Computed values

the study of a defect (r2SCAN, along one configuration coordinate) predicts that a N_O center in delafossite LaCuO₂ [No. 166] has a defect's Huang-Rhys factor of 12.1 and a room-temperature width of the acceptor's emission band of 0.46 eV.